Calculated properties

Compound  Case  Method  Remark  Intrinsic-atomic-orbital (IAO) charge of Hf (ground state) [e]
amorphous HfO2 on amorphous InGaZnO4  Hf atom (bonded to 7 O at 1.99 to 2.43 Å; 4.0 Å from the defect's centre; 0.4 Å into the amorphous HfO2 from the interface) at a Ga vacancy with added 2 H (charge +2; spin moment 1 μB; 2.3 Å into the amorphous InGaZnO4 from the interface) in a stack  HSE  one small model of the interface; includes a wider rearrangement of the stack; atoms move off their sites  1.58
o-Hf0.5Zr0.5O2(100) on a-SiO2  Hf atom (bonded to 1 H at 1.96 Å and 6 O at 1.97 to 2.80 Å; bonded to the added H; 1.3 Å into the orthorhombic Hf0.5Zr0.5O2 from the interface) at an O vacancy with added 2 H (charge 0; 0.3 Å into the amorphous SiO2 from the interface) in a stack  HSE  one small model of the interface; the alloy is an ordered stand-in; atoms move off their sites  1.50